Simulation summary

With rev-vdW-DF2, we obtain for the reaction N2O* → NO* + N* on Ir(111) precovered with 2.5 Me-amd per nm² (1.61 nm² cell, Me-amd: N,N'-dimethylacetamidinate) (remark: not checked against measurements) a reaction energy at infinite separation of the adsorbed species of -1.12 eV.
Calculations on La on Hf's site next to interstitial Cu in monoclinic HfO2 in P21/c (in its lowest form at each charge) with DD-r²SCAN (remark: not checked against measurements) yield a relaxation volume for q = +2, EF at the VBM of 22.0 Å³, a trace of the relaxation volume tensor for q = +2, EF at the CBM of 24.5 Å³, a strain derivative of the defect formation energy, dE_f/dε, for biaxial tension in the (001) plane, q = +2, EF at the VBM of -397 meV/% and a strain coefficient of the formation energy for uniaxial stress along [100], tension positive, charge state q = +2, EF = VBM of -150 meV/%.
Calculations on a C atom (in C5H4N; bonded to H, N and C) of reacted pyridine (split into C5H4N (on O and Pt) and H (on Pt)) on (2×2)-O_fcc/Pt(111) at θ_O = 0.25 (coverage 0.94 × 10¹⁴ cm⁻²) with r²SCAN+rVV10 (remark: other products may be lower) yield an internuclear distance of the carbon-hydrogen bond of 1.08 Å, an internuclear distance of the carbon-nitrogen bond of 1.36 Å, a C–C bond length of 1.37 Å and a z − z(top heavy atom of the adsorbate-free surface) of 1.8 Å.
Calculations on the N_{O} defect in bixbyite In2O3 in Ia-3 (total magnetic moment 0 μB for q = +5 and 1 μB for q = +4) with HISS (remark: it has rearranged away from the named sites; an unsure charge correction; the same atoms are lower as another defect; such values missed their lab check) yield a lattice relaxation energy in charge state +5, starting from the relaxed structure of charge state +4 of 1.52 eV, a dimensionless Huang–Rhys coupling constant S for the defect relaxing in charge state +5 from its charge +4 geometry of 46, an accepting-mode phonon energy ħΩ for charge state +5, along the +5/+4 configuration coordinate of 30 meV, a lattice relaxation energy in charge state +4, starting from the relaxed structure of charge state +5 of 1.59 eV, a dimensionless Huang–Rhys coupling constant S for the defect relaxing in charge state +4 from its charge +5 geometry of 48 and an accepting-mode phonon energy ħΩ for charge state +4, along the +5/+4 configuration coordinate of 30 meV.